Calculated properties

Q: What does r²SCAN+SOC give for FeCo2 (space group P-3m1)?
A: The magnetocrystalline anisotropy constant is -0.12 MJ/m³ and the magnetic anisotropy ΔE is -0.0081 meV per magnetic atom.

Q: What does DFT (r2SCAN) give for intermetallic TiVPt₂ (space group P4/mmm, No. 123)?
A: The maximum ρλ over the transport axes is 11.4 ×10⁻¹⁶ Ω m² and the transport spin polarisation is 9 %.

Task: estimate the DFT (r2SCAN) result for intermetallic Ca₂CuAu₃Al₄ (space group P-4m2, No. 115).
Answer: elastic tensor component C44 13.1 GPa

Q: What does r²SCAN with HSE06 band edges give for Biᵢ in antiperovskite Mg₃BiN (remark: further charges may be stable)?
A: The (3+/+) level relative to the valence band maximum is 0.14 eV, the (3+/+) level's depth below the conduction band minimum is 1.12 eV, the (+/0) level relative to the valence band maximum is 0.38 eV, the (+/0) level's depth below the conduction band minimum is 0.88 eV, the (0/-) level relative to the valence band maximum is 0.58 eV and the (0/-) level's depth below the conduction band minimum is 0.68 eV.

Task: estimate the HSE06+SOC result for p-type conduction in olivine magnesium orthogermanate.
Answer: maximum PF/τ at 900 K 33 ×10¹⁰ W/(m K² s)

Q: What does HSE06+SOC give for Cu₃GaAl₂Se₆ (copper gallium aluminum selenide) (space group C2, No. 5)?
A: The intrinsic σ/τ along the most conductive axis at 900 K is 4.2e-05 ×10¹⁸ per Ω m s, the undoped electrical conductivity over relaxation time along the second principal axis at 900 K is 4.2e-05 ×10¹⁸ per Ω m s and the smallest principal value of intrinsic σ/τ at 900 K is 3.9e-05 ×10¹⁸ per Ω m s.

Task: estimate the r²SCAN with HSE06 band edges result for Alᵢ in GaAl₂As₃ (gallium aluminum arsenide) (space group Cc, No. 9) (in the growth that favours it most) (remark: further charges may be stable).
Answer: E_f(q = +1, E_F = E_VBM) 1.55 eV

Q: What does r²SCAN+SOC give for CrRhAs₂ (chromium rhodium arsenide) (space group Pmn2₁, No. 31)?
A: The orbital moment per Cr atom (M ∥ c) is 0.004 Bohr magnetons and the m_orb(Cr) for M ∥ b is -0.006 Bohr magnetons.

Q: What does r²SCAN with HSE06 band edges give for Cl_O in Wadsley–Roth Nb₉O₂₁(PO₄) (space group I-4, No. 82) (site 8g at 0.18 0.78 0.02, in the growth that favours it most) (remark: further charges may be stable; By its imaginary polar vibration the perfect crystal would distort at 0 K, and these numbers are for the undistorted form)?
A: The E_f(q = +1, E_F = E_VBM) is -2.26 eV.

Task: estimate the DFT (r2SCAN) result for SrRhIrP₂ (strontium rhodium iridium phosphide) (space group I-4m2, No. 119).
Answer: principal component of the electric field gradient at the rhodium site -0.21 ×10²¹ V/m² and Rh-site field-gradient asymmetry parameter 0.00

Q: What does r²SCAN+rVV10 give for a neutral Sn vacancy in Cu2SnTe3 (space group Imm2) (Sn-rich) (remark: ends as Cu on Sn's site, 4.4 Å from a vacancy of Cu)?
A: The Δμ_tot is 0.0 Bohr magnetons.

Task: estimate the HSE06+SOC result for electrons in MgCd4Te5 (space group R3m).
Answer: maximum PF/τ at 300 K 1.3 ×10¹⁰ W/(m K² s), maximum PF/τ at 600 K 3.6 ×10¹⁰ W/(m K² s) and maximum PF/τ at 900 K 6.3 ×10¹⁰ W/(m K² s)